First-principles data

Compound, Symmetry, Case, Functional, WF [eV], experiment
Al3Ba5Ga2Sn(10-11) surface, P-6m2, Ga termination above Ba, r²SCAN, 2.4, -
Ir(10-11) surface, P6_3/mmc, half a layer of Ir termination above Ir and Ir, r²SCAN, 5.4, "Ir (fcc (A1), Fm-3m): work function 5.4 eV"